Zr4Pt13Au3 (P-3m1, #164); DFT (PBEsol); net spin moment: 0.0 μB/atom
PtIrSe2IF (P-1, #2); rev-vdW-DF2; net spin moment: 0.0 μB/atom
KCo2Ge2 (I4/mmm); DFT (r2SCAN); net spin moment: 0.0 μB/atom
La2Ce2TiN5 (Immm, #71); DFT (PBEsol); net spin moment: 0.0 μB/atom
CsCu2NbSe2S2 (Cc, #9); r²SCAN+rVV10; net spin moment: 0.0 μB/atom
Cu3O (I-4m2, #119); DFT (r2SCAN); net spin moment: 0.0 μB/atom
CsPt5SnTe2 (Cmmm); DFT (r2SCAN); net spin moment: 0.0 μB/atom
BiAsS4 (P4/n); HSE06+D3; net spin moment: 0.0 μB/atom
Sr8CuIn14SbSe16S16 (Pm); HSEsol; net spin moment: 0.0 μB/atom
Mg2ZrTe4 (P2/m, #10); r²SCAN+rVV10; net spin moment: 0.0 μB/atom
CsLa2Ti6Bi10 (Fmmm); r²SCAN+rVV10 (remark: the magnetic order is undecided); net spin moment: 0.0 μB/atom
Ca2NiCu2 (Cmcm, #63); DFT (r2SCAN); net spin moment: 0.0 μB/atom
ordered K0.5Na0.5GaTi2O6 (C2/c, #15); r²SCAN+rVV10; net spin moment: 0.0 μB/atom
Cu2CdGeTe2S2 (C2, #5); r²SCAN+rVV10; net spin moment: 0.0 μB/atom
Na2ZnSe2 (Ibam, #72); hybrid DFT (HSE06); net spin moment: 0.0 μB/atom
Ta4AuC2 (P6_3/mmc, #194); DFT (PBEsol); net spin moment: 0.0 μB/atom